(101) surface of α-cristobalite SiO₂ with a single-silanol density of 4.9 nm⁻², C atom (in a molecule with no bond to the surface; bonded to 3 H and O) of intact adsorbed Hf(MeCp)2Me(OMe), surface coverage 0.61 nm⁻²
functional: PBEsol ΔSCF on r2SCAN+rVV10 geometries
remark: not checked against measurements
core-level C 1s binding-energy shift (relative to C bonded to 3 H and O in gaseous Hf(MeCp)2Me(OMe)): -0.20 eV

reaction cyclo[C(CH3)CH2CH2CHCH]* → MeCpH* + H* on Al/Sc-terminated Al3Sc(111), MeCpH: 1-methylcyclopentadiene
functional: optB88-vdW//rev-vdW-DF2
remark: the same calculation in rev-vdW-DF2 missed its lab check
activation barrier from the adsorbed reactant: 0.73 eV

near-interface Zn_Hf in an a-HfO₂/a-InGaZn₄O₇ stack, 4.7 Å into the amorphous HfO2 from interface 1, at a site bonded to 7 O, Fermi level at the VBM of amorphous InGaZn4O7, against hcp Zn and hcp Hf
functional: DFT-HSE06
remark: one site in one model; its depth differs with its charge; a hybrid's energy for a metal is a doubtful reference; not checked against measurements
formation energy (charge -2): 11.90 eV

amorphous Ta₂O₅ surface with 4.7 OH groups per nm² after bis(ethylcyclopentadienyl)ruthenium reacts with O-H* to form O-Ru(EtCp)* and release ethylcyclopentadiene, reaction Ru(EtCp)* + H2 → RuH* + EtCpH, in-plane cell area 1.27 nm²
functional: optB88-vdW//r2SCAN+rVV10
remark: not checked against measurements; a lower path may exist; one patch of a glass that a learned potential made; the saddle covers only part of the step; the slab has a lower form
transition-state energy (relative to the separated reactants): 0.88 eV

stepped H-covered Si(001)-(2×1) with SB steps of the nonrebonded type, reaction GeH2(g) + H* → GeH3* (insertion in a surface bond) at a surface Si atom at a step's edge, in-plane supercell area 4.73 nm²
functional: r2SCAN+rVV10
remark: not checked against measurements
adsorption energy before reaction (negative if bound): -0.97 eV
reaction energy (from the separated reactants to the product): -2.12 eV

the reaction Zn(C2H5)* → Zn* + C2H5* on Cu(111)
functional: RPBE//rev-vdW-DF2
remark: this method puts whole depositions too far uphill
reaction energy (each species adsorbed separately): 1.05 eV

otherwise clean GaAs(111)A-2×2, reaction H* + H* → H2(g) (recombinative desorption) at two bonded surface atoms (Ga-H and As-H), in-plane supercell area 1.66 nm²
functional: transition-state theory on ωB97M-V//r2SCAN+rVV10
remark: r2SCAN+rVV10 missed its lab check on barriers; a higher saddle may lie on the way
log10 of the rate constant of crossing the barrier in s⁻¹ (400 °C): 1.9
log10 of the rate constant of crossing the barrier in s⁻¹ (550 °C): 3.9
log10 of the rate constant of crossing the barrier in s⁻¹ (700 °C): 5.4

OH on clean amorphous InGaZnO₄, non-dissociative adsorption, θ = 0.86 nm⁻²
functional: r2SCAN+rVV10
remark: the gap nearly closes, so it's sensitive to the cell and method; one small patch, and a learned potential made the glass
deformation energy of the surface: 1.61 eV
deformation energy of the adsorbate: 0.01 eV
interaction energy of the deformed adsorbate and surface: -3.56 eV
nonlocal dispersion term of the adsorption energy: -0.08 eV
zero-point energy change on adsorption: 0.14 eV
highest harmonic wavenumber of the adsorbate: 3849 cm-1

c-boron arsenide, As on the B site, charge 0, atom: As with 3 B at 2.05 Å and 1 As at 2.40 Å, bonded to the defect's own As
functional: r2SCAN ΔSCF
remark: such values missed their lab check; less sure, as charge may have moved towards the hole
core-level As 3d binding-energy shift (relative to the perfect crystal): -0.02 eV
final-state (screening) part of the As 3d shift (relative to the perfect crystal): -0.42 eV

NiCp2 adsorbed on Ni/Si-terminated NiSi(111)
functional: rev-vdW-DF2
remark: this method missed its lab check
adsorption energy (negative if bound): -1.91 eV
formation energy (against Ni(s), CH4(g) and H2(g)): 11.01 eV

gas-phase dissociation MoCp(OMe)⁺ → MoCp + OCH3⁺ (rearranged)
functional: ωB97M-V//ωB97X-D3(BJ)
remark: not checked against measurements
dissociation energy at 0 K: 6.01 eV

an isolated pair of neutral Cd and I atoms, lowest electronic state found, spin-unrestricted
functional: scalar-relativistic r2SCAN
expectation value of S² (0.8 Å apart): 3.76
expectation value of S² (0.9 Å apart): 0.76
expectation value of S² (1 Å apart): 0.75
expectation value of S² (1.1 Å apart): 0.75
expectation value of S² (1.2 Å apart): 0.75
expectation value of S² (1.3 Å apart): 0.75

sinoite (disilicon dinitride oxide), Se substituting for O
functional: DFT-HSE06
remark: the host's gap may be too narrow
transition level above valence band (+1/0): 0.67 eV
transition level below conduction band (+1/0): 5.92 eV

yttrium and niobium co-doped tetragonal-phase HfO₂ (P42/nmc), at 6.25% and 6.25% of cation sites, respectively, zero stress, one Hf₂₈Y₂Nb₂O₆₄ special quasirandom structure (SQS)
functional: DFT-HSE06
remark: not checked against measurements; the tetragonal cell is distorted, and is tetragonal only on average; the cell is held, and may deform if free
mean optical permittivity: 4.47

pristine W(110), reaction Ru(EtCp)2 → C14H17Ru* + H* (by C-H scission; Ru(EtCp)2 = bis(ethylcyclopentadienyl)ruthenium) at a full inhibitor layer of aniline (bound by aniline → C6H6N* + ½ H2; 2.0 per nm²), in-plane cell area 1.48 nm²
functional: r2SCAN+rVV10
reacting C-H distance at the transition state: 1.37 Å
reacting H-W distance at the transition state: 2.41 Å
reacting C-W distance at the transition state: 2.35 Å

O at an interstitial site in amorphous In-Ga-Zn oxide (In:Ga:Zn = 2:1:3 at. ratio), at a site where it rests at charge 0 as a peroxide ion, with O bonded to In at 2.15 Å, In at 2.27 Å, and O bonded to Zn at 1.93 Å, Zn at 2.07 Å
functional: DFT-HSE06
remark: a learned potential made the glass; not checked against measurements, and a related check on crystals missed; one site in one model
transition level above valence band (0/-2): 1.49 eV

r-TiO₂ (rutile phase), (110) film clamped to the lattice of RhO2, space group Cmm2, the ideal rutile cell's axes a ≤ b, single domain at 0 K and fixed strain
functional: r2SCAN+rVV10 with PBEsol's Born charges and ε∞
remark: this method missed its lab check; the cell is polar, so this may be a frozen ferroelectric's response; undoped rutile TiO2 comes out much too soft
lowest principal static permittivity: 107
middle principal static permittivity: 131
highest principal static permittivity: 231

the aqueous cleavage of the B-N bond of B(OH)2-NHBH2 (a cluster model of boron nitride) by HF with H3O⁺, 3 further explicit waters, etchant at 1 mol/L, its parts already together, associative path
functional: B3LYP-D4/C-PCM
remark: this method missed its lab check
Gibbs energy rise at 25 °C (between the two points that set ωB97M-V's barrier): 61.8 kJ/mol

corundum (aluminum oxide), interstitial Ga diffusion, path: the lowest for long-range travel, charge +3
functional: DFT-PBEsol
remark: a rival form or path lies close; not checked against measurements
lowest principal value of the saddle's elastic dipole less the ground state's orientation average (positive if it expands the crystal): -5.5 eV
middle principal value of the saddle's elastic dipole less the ground state's orientation average (positive if it expands the crystal): 6.5 eV
highest principal value of the saddle's elastic dipole less the ground state's orientation average (positive if it expands the crystal): 27.8 eV

the reaction Al(CH3)3* → Al(CH3)2* + CH3* on Mo(110) precovered with 10.7 F per nm², 1.12 nm² cell
functional: rev-vdW-DF2
remark: this method missed its lab check on clean surfaces' barriers; the layer has a lower arrangement that the search missed; the saddle has no imaginary mode on a rigid slab; the layer rearranges into a higher form than its reference, and a lower one may exist
energy of the transition state relative to the gas-phase reactant: -1.37 eV

individual Y atom on a free-standing 1H-MoS₂ monolayer in which O occupies one S site of the upper S plane
functional: RPBE on r2SCAN+rVV10 geometries
remark: the same calculation in r2SCAN+rVV10 missed its lab check
binding energy (at its deepest site, against the free atom, positive if bound): 2.97 eV
energy relative to the free atom (at the transition state for passing through): 2.15 eV
energy relative to an adatom on the pristine sheet (at its deepest site): -1.18 eV
energy relative to an adatom on the pristine sheet (at the transition state for passing through): 3.95 eV

dissociative (e,2e) ionization of gas-phase SbO(OH) to OH⁺ and neutral SbO
functional: PBE0-D3(BJ)//ωB97X-D3(BJ)
remark: not checked against measurements
thermochemical threshold energy at 0 K: 16.54 eV

an O vacancy holding two H in amorphous In-Ga-Zn oxide (In:Ga:Zn = 3:2:1), mean over sites
functional: HSE06 (relaxed in HSE06)
remark: a learned potential made the glass; not checked against measurements; in r2SCAN it would probably ionise first at some sites; a larger cell would probably lower r2SCAN's barrier at some sites
lowest single-hop barrier (charge 0, from two H on metals to H2): 1.34 eV

amorphous multicomponent oxide with In, Ga and Zn cations in a mole ratio of 4:2:3, In atom (bonded to 5 O; 3.75 Å from the defect) at interstitial H (charge +1; as a hydroxyl; nearest metals Zn at 2.4 Å, In at 2.5 Å, Zn at 2.5 Å, In at 2.6 Å and In at 2.6 Å)
functional: DFT-r2SCAN
remark: such values missed their lab check, which had only other elements; a learned potential made the glass; the sign means little, as η is near 1
quadrupole coupling C_Q of ¹¹⁵In: -176 MHz
field-gradient asymmetry η: 0.90